Rh [Fm-3m], cleavage through a sheet of V on Rh sites in the (111) plane, 4.0 V per nm² or 1 per 4 primitive cells of the plane, neutral cell, cut between atomic planes 2.19 Å apart | RPBE on rescaled r²SCAN geometries (remark: the same calculation in r2SCAN missed its lab check; may be of another magnetic state) | change in relaxed work of separation per V atom (bulk-to-surface segregation energy, negative if embrittling) 0.49 eV | relaxed (W_sep − W_sep,pure)/W_sep,pure 8.3 %